Within rev-vdW-DF2, InGeAsS in P3m1, No. 156 is found to have a hole mass (harmonic mean over directions) of 0.252 m_e, a shear modulus (Hill average) of 20.15 GPa, a Young's modulus (Hill average) of 49.73 GPa, an elastic constant C11 of 93.69 GPa and an elastic constant C12 of 22.37 GPa.
ordered Sn0.25Ge0.75 in Cm, No. 8 was studied in HISS+SOC, where its volume equals 25.3 Å³/atom.
V3Mo3Ni2 in R32, No. 155 was studied in PET-OMat-S (machine-learned potential) (remark: without LO-TO splitting), where its highest zone-center phonon equals 304 cm-1.
Mo2InSn3 in Fmm2 was studied in hybrid DFT (HSE06), where its formation energy equals 0.09 eV/atom.
Within rSCAN, HfZr2S2Se2Te2 in Cm, No. 8 (-1.2% biaxial strain in the (001) plane) is found to have a calculated band gap of 0.00 eV.
ordered Ti2Ga0.5In0.5 in P-6m2, No. 187 was studied in DFT (r2SCAN), where its density equals 6.049 g/cm³, its mean distance to the nearest neighbour equals 2.668 Å, its lattice constant a equals 4.621 Å, its lattice constant c equals 5.581 Å and its mean distance from the In site to its 11 nearest neighbours equals 2.893 Å.
Within DFT-PBEsol, Pb2Sn2SeS2Te in Cm, No. 8 is found to have a volume of 27.1 Å³/atom.
Within DFT-PBEsol, Ti2TaAl3 in Cmmm (remark: doubtful: the average over energy may be far from the value at the Fermi level itself, and can even change the other way) is found to have a density of states within about 0.2 eV of the Fermi level of 0.674 states/eV per atom.
Within hybrid DFT (HSE06), Ba2Au in P-3m1 (+4.5% shear strain between [11-20] and [0001]) is found to have a calculated band gap of 0.00 eV.
Cs2BaH4 in I4/mmm, No. 139 was studied in DFT-PBEsol, where its bulk modulus equals 13 GPa.
Cd5S3Te2 in R3m was studied in Stillinger-Weber (force field), where its bulk modulus equals 51 GPa.
Within PET-OMAD-S (machine-learned potential), TiRuZnSn in I-4m2, No. 119 is found to have a bulk modulus of 153 GPa.
Within r2SCAN+rVV10, Mg3InSc4Ni2 in Amm2, No. 38 (remark: doubtful: the cell and its end members may not have kept one structure) is found to have an energy of mixing from Mg2Sc2Ni and In2Sc2Ni in the I4/mmm structure of -55.80 meV/atom.
PtRh in P-6m2 was studied in DFT (r2SCAN), where its density of states within about 0.2 eV of the Fermi level equals 2.033 states/eV per atom, its mean Fermi velocity equals 3.064 10⁵ m/s, its Drude plasma energy (mean over directions) equals 7.430 eV, its Drude plasma energy (in the basal plane) equals 7.404 eV, its Drude plasma energy (along c) equals 7.482 eV and its resistivity times mean free path, ρλ (mean over directions) equals 4.012 10⁻¹⁶ Ω m².
TaAl5 in Amm2, No. 38 was studied in hybrid DFT (HSE06), where its formation energy equals -0.12 eV/atom.
V4SiC2S in P-6m2, No. 187 was studied in PET-OMat-S (machine-learned potential), where its bulk modulus equals 186 GPa.
Within DFT-PBEsol, Sr3Ag2Mg2P4 in P-3m1, No. 164 (+2% biaxial strain in the (10-10) plane, other dimensions held) is found to have a lowest optical phonon at the zone centre (negative if imaginary) of 51.85 cm⁻¹.
TaIrZn in Imm2, No. 44 was studied in hybrid DFT (HSE06), where its formation energy equals -0.42 eV/atom.
TaBiV2O10 in Amm2, No. 38 (on the lattice of TaNbV2O10) was studied in DFT-PBEsol (remark: doubtful), where its mean electronic relative permittivity equals 6.469 and its long-wavelength refractive index (mean over directions) equals 2.543.
Within r2SCAN+rVV10, PtCu2 in I4/mmm, No. 139 is found to have a density of states within about 0.2 eV of the Fermi level of 0.343 states/eV per atom and a mean Fermi velocity of 8.463 10⁵ m/s.
Within DFT-PBEsol, HfPd6Zn in P4/mmm (-0.75% biaxial strain in the (001) plane) is found to have a density of states within about 0.2 eV of the Fermi level of 0.783 states/eV per atom, an energy relative to the unstrained cell of 0.971 meV/atom and a mean in-plane stress, positive in tension of -1.398 GPa.
Within hybrid DFT (HSE06), MnRhPtGa in F-43m (on the lattice of MnRhPtAl) is found to have a magnetic moment of 1.28 μB/atom.
Within DFT (r2SCAN), MgLa2N2 in Fmmm, No. 69 is found to have a density of states within about 0.4 eV of the Fermi level of 0.341 states/eV per atom.
Au6Ag in P4/mmm, No. 123 was studied in DFT-PBEsol, where its resistivity at 300 K equals 5.2 μΩ cm.
CdY2SiO6 in R-3, No. 148 (on the lattice of CdLa2SiO6) was studied in DFT (r2SCAN), where its lowest optical phonon at the zone centre (negative if imaginary) equals 114.7 cm⁻¹.
Within r2SCAN-L, Ta2NbPd in P4/mmm, No. 123 is found to have a calculated band gap of 0.00 eV.
Within r2SCAN+rVV10, Pb3SnSe3S in Cm is found to have an energy of mixing from Pb3SnS4 and Pb3SnSe4 in the C2/m structure of 3.952 meV/atom.
Within DFT (r2SCAN), Ba2BeN2 in I4/mmm, No. 139 (-1.5% uniaxial strain along [100]) (remark: doubtful) is found to have a static dielectric constant of 33.4.
Within DFT-PBEsol, Ca2RuGa3 in R-3m, No. 166 is found to have a volume of 18.5 Å³/atom.
Within DFT (r2SCAN), ZrAgAl in P-6m2, No. 187 (+1.5% uniaxial strain along [0001]) (remark: without LO-TO splitting) is found to have a highest zone-center phonon of 314 cm-1.
K4Br2IClF4 in Amm2, No. 38 was studied in SevenNet-l3i5 (machine-learned potential), where its formation energy equals -1.90 eV/atom.
Rb2PbCd2Te4 in C2/m, No. 12 (on the lattice of Rb2PbCd2Se4) was studied in PET-MAD-S 1.6 (machine-learned potential) (remark: without LO-TO splitting), where its highest zone-center phonon equals 181 cm-1.